Crystal  Symmetry  experiment  Theory  Remark  Energy of formation [eV/atom]
RbNaZnSe₂  I4̄m2, tetragonal  -  PBEsol+D3  -  -1.00
MgGaAlO4  R3m  -  vdW-DF-cx  -  -2.62
AgZn₂AlSO₃  Cm, monoclinic  -  r2SCAN  -  -1.57
Sr₂MgBi₂  Cmc2₁, orthorhombic  -  PET-OMat-S (machine-learned potential)  -  -0.76
Ca3PdAl3Ge2  P-62m  -  LDA  -  -0.73
CaNb₂Ru₃  P4/mmm, tetragonal  -  rev-vdW-DF2  -  -0.18
Y₂CSe  P6₃/mmc, hexagonal  -  PBEsol  -  -1.22
PbC₂Si₅  Cm, monoclinic  -  PET-MAD-S 1.6 (machine-learned potential)  doubtful: it relaxed to a cell whose proportions differ from the given one's by over 8%  0.45
B₃GaP₄  P3m1, trigonal  -  LDA  -  -0.25
Lu₃ScS₃O₄  Amm2, orthorhombic  -  SevenNet-l3i5 (machine-learned potential)  -  -2.87
InPbTe  R3̄m, rhombohedral  -  HSE06  doubtful: it includes the strain energy of another functional's geometry  -0.16
Pt₃Se₄TeS  Cm, monoclinic  -  r2SCAN+rVV10  -  -0.43
In₄N₃Sb  Pm, monoclinic  -  LDA  -  0.08
Ca₂N₂H  C2/c, monoclinic  -  r2SCAN  -  -0.72
MgV2O6  Amm2  MgV2O6 (C2/m): formation enthalpy -2208.3 kJ/mol, or -2.5431 eV/atom (298 K)  PBEsol  -  -2.44
NbPdGa  P6̄m2, hexagonal  -  r2SCAN  -  -0.44
MgSc2Cu  P4/mmm  -  PBEsol  -  -0.15
TiGa₂Al  I4̄m2, tetragonal  -  r2SCAN  -  -0.44
Al3B2NAs4  R3m  -  SOGGA  -  -0.11
NaAgO2  C2/c  -  r2SCAN  -  -0.73
Mg₂SeTe  P4/mmm, tetragonal  -  MS2  -  -1.06
NiPt₅Fe₂  I4/mmm, tetragonal  -  PET-OMat-S (machine-learned potential)  -  -0.21
MgY3O  Pm-3m  -  LDA  -  -1.41
SrCaSc₂As₂O₂  Pm, monoclinic  -  N12  -  -1.98